DFT results

| Compound | Symmetry | Functional | Lowest optical phonon at the zone centre (negative if imaginary) [cm⁻¹] |
|---|---|---|---|
| monoclinic AgSeO2F | P21/m, monoclinic | SevenNet-0 (machine-learned potential) | -31.50 |
| NiCuO6 | R-3 | MACE-MPA-0 (machine-learned potential) | -118.4 |
| orthorhombic Y2MnRu2 | Immm, orthorhombic | DFT (PBEsol) | 108.7 |
| orthorhombic IrPd2 | Pnma, orthorhombic | PET-OMat-S (machine-learned potential) | 66.40 |